{"formula": "Se on Si's site near the interface of pseudomorphic Si0.75Ge0.25 on Si(001)", "case": "depth 2.1 Å in Si₀.₇₅Ge₀.₂₅ from interface 1, 4 Si nearest neighbours", "xc": "DFT-HSE06", "remark": "one site in one model; this method missed its lab check", "+2/+1 CTL relative to the Si₀.₇₅Ge₀.₂₅ VBM [eV]": 0.30, "EC − Et (+2/+1, Si₀.₇₅Ge₀.₂₅) [eV]": 0.61, "trap energy ET − EV for the +2/+1 transition, referenced to the Si valence band [eV]": 0.56, "(+2/+1) charge transition level below the CBM of Si [eV]": 0.57, "+1/0 CTL relative to the Si₀.₇₅Ge₀.₂₅ VBM [eV]": 0.65, "EC − Et (+1/0, Si₀.₇₅Ge₀.₂₅) [eV]": 0.26}